Simulation summary

crystal, space group, system, method, remark, result
cubic AgPO3, "Fd-3m, No. 227", -, DFT (r2SCAN), doubtful, theoretical direct band gap 1.442 eV
monoclinic NiCo3Si8, "C2/m, No. 12", "-3.6% strain along [001], no Poisson relaxation", DFT (PBE), -, DOS within ~0.4 eV of EF 0.265 states/eV per atom; strain energy 15.97 meV per atom; stress along the uniaxial loading direction (positive for tension) -11.24 GPa
hexagonal HfTe, "P-6m2, No. 187", -, DFT-LDA, without LO-TO splitting, highest Γ-point phonon frequency 191 cm⁻¹
stishovite (SiO2), -, -, DFT (r2SCAN), -, directional harmonic mean hole mass ⟨1/mh*⟩⁻¹ 1.225 m0